DFT results

1. Sr₆Sn₂O (P2₁/c), neutral Sn vacancy, 36-atom simulation cell, with respect to the elemental phases: PBEsol (remark: doubtful) formation enthalpy 3.30 eV
2. In₃N₂As (Cm), neutral In vacancy (site 4 of 6), 36-atom simulation cell, with respect to the elemental phases: HSE06 (remark: doubtful: it includes the strain energy of another functional's geometry) formation enthalpy 5.41 eV
3. vanadium(II) bromide (P3̄m1), neutral Br self-interstitial, V-rich limit, 27-atom supercell: r2SCAN+D3(BJ) (remark: not the ground state) formation enthalpy 4.26 eV
4. Cs₂Ca₂PAs (P4mm), neutral Cs vacancy (next to 4 As, 4 Ca, 4 Cs and 2 P), 48-atom simulation cell, with respect to the elemental phases: PBEsol formation enthalpy 1.96 eV
5. CuGaSi₂O₆ (R3), neutral O vacancy (next to 1 Cu and 2 Si), 40-atom simulation cell, with respect to the elemental phases: PBEsol+D3(BJ) (remark: doubtful: it includes the strain energy of another functional's geometry) formation enthalpy 4.43 eV
6. Y₂Pt₄InGa₃ (P4̄m2), neutral antisite Y on the Ga sublattice (8-fold site), 30-atom simulation cell, with respect to the elemental phases: PBEsol formation enthalpy 0.05 eV
7. LaCuZnGa₂ (I4̄m2), neutral antisite Cu on the Ga sublattice, 25-atom simulation cell, with respect to the elemental phases: HSE06 (remark: doubtful: it includes the strain energy of another functional's geometry) formation enthalpy 1.10 eV
8. Ge₅Si₂ (Cm), neutral Si vacancy (site 1 of 4), Ge-rich limit, 42-atom supercell: SevenNet-l3i5 (machine-learned potential) formation enthalpy 1.81 eV
9. hafnium germanate (C2/c), neutral antisite Ge on the Hf sublattice, 24-atom simulation cell, with respect to the elemental phases: MS2 (remark: doubtful: it includes the strain energy of another functional's geometry) formation enthalpy 8.16 eV
10. CoPtNi2Al4 (I4/mmm), neutral Co-on-Pt antisite, 32-atom cell, from the pure elements: SCAN+rVV10 (remark: doubtful: it includes the strain energy of another functional's geometry) formation enthalpy 1.35 eV
11. HfFe₄Pt (F4̄3m), neutral antisite Pt on the Fe sublattice, 24-atom simulation cell, with respect to the elemental phases: PBEsol formation enthalpy -0.33 eV
12. Li₂SnGeS₄ (Cm), neutral S vacancy (site 1 of 3), 32-atom simulation cell, with respect to the elemental phases: HSE06 formation enthalpy 1.91 eV
13. YPt₂Ge (P6₃/mmc), neutral antisite Ge on the Y sublattice, 32-atom simulation cell, with respect to the elemental phases: HSE06 (remark: doubtful: it includes the strain energy of another functional's geometry) formation enthalpy 3.56 eV
14. WV₃SeTe₇ (R3m), neutral antisite Se on the Te sublattice (site 7 of 7), 36-atom simulation cell, with respect to the elemental phases: HSE06 (remark: doubtful: it includes the strain energy of another functional's geometry) formation enthalpy -0.68 eV
15. In₅GaTe₄Se₂ (P3m1), neutral Te vacancy (site 4 of 4), 36-atom simulation cell, with respect to the elemental phases: SOGGA (remark: doubtful: it includes the strain energy of another functional's geometry) formation enthalpy 1.50 eV
16. Nb2MoSi2 (P4/mbm), neutral Nb-on-Mo antisite, 30-atom cell, from the pure elements: r2SCAN formation enthalpy -0.49 eV
17. Ti₃GaCN (P3̄m1), neutral Ti vacancy (next to 6 N), 48-atom simulation cell, with respect to the elemental phases: MS0 (remark: doubtful: it includes the strain energy of another functional's geometry) formation enthalpy 2.89 eV
18. In₅GaP₆ (Cm), neutral In vacancy (site 3 of 5), 36-atom simulation cell, with respect to the elemental phases: HSE06 (remark: doubtful: it includes the strain energy of another functional's geometry) formation enthalpy 5.48 eV
19. TaW2B4 (Immm), neutral H interstitial, 35-atom cell, from the pure elements: r2SCAN+SOC formation enthalpy 1.84 eV
20. Mg₂Ag₅Cu (Pbam), neutral antisite Ag on the Mg sublattice, 32-atom simulation cell, with respect to the elemental phases: PBEsol formation enthalpy 0.62 eV
21. Hf₂TiN₂O₃ (Amm2), neutral Hf vacancy (site 2 of 3), 48-atom simulation cell, with respect to the elemental phases: SevenNet-0 (machine-learned potential) formation enthalpy 11.27 eV
22. Ni₃CuO (Pm3̄m), neutral O vacancy, 40-atom simulation cell, with respect to the elemental phases: MS1 (remark: doubtful: it includes the strain energy of another functional's geometry) formation enthalpy -0.01 eV
23. MgPtPdAg (Pmmm), neutral antisite Pd on the Pt sublattice, 32-atom simulation cell, with respect to the elemental phases: SOGGA11 (remark: doubtful: it includes the strain energy of another functional's geometry) formation enthalpy 0.06 eV
24. MgAl₂Se₄ (P4̄2m), neutral Mg vacancy, 28-atom simulation cell, with respect to the elemental phases: HSE06 (remark: doubtful: it includes the strain energy of another functional's geometry) formation enthalpy 4.15 eV
25. HfNiAl5 (P4/mmm), neutral Ni interstitial, 28-atom cell, from the pure elements: PBEsol formation enthalpy -0.66 eV
26. VRu2Ga (Fm-3m), neutral Ru-on-Ga antisite, 32-atom cell, from the pure elements: r2SCAN formation enthalpy 2.89 eV
27. HfTi4C5 (C2/m), neutral C vacancy (next to 2 Hf and 4 Ti), 30-atom cell, from the pure elements: PBEsol formation enthalpy 0.85 eV
28. ScPtZn (P31m), neutral interstitial C atom, 27-atom simulation cell, with respect to the elemental phases: PBEsol formation enthalpy 1.56 eV
29. Ti₂PdIn (P4/mmm), neutral interstitial C atom, 32-atom simulation cell, with respect to the elemental phases: r2SCAN formation enthalpy -1.10 eV
30. Pt₅S₄Se₃Te₃ (P3m1), neutral Te vacancy (site 2 of 3), 45-atom simulation cell, with respect to the elemental phases: HSE06+D3(BJ) (remark: doubtful: it includes the strain energy of another functional's geometry) formation enthalpy 2.52 eV
31. CoTi₂Si₂ (P4/mbm), neutral antisite Co on the Si sublattice, 30-atom simulation cell, with respect to the elemental phases: HSE06 (remark: doubtful: it includes the strain energy of another functional's geometry) formation enthalpy 2.84 eV
32. Sc₃RuPt₂ (P4/mmm), neutral Sc vacancy (14-fold site), 24-atom simulation cell, with respect to the elemental phases: MS-B86bl (remark: doubtful: it includes the strain energy of another functional's geometry) formation enthalpy 3.89 eV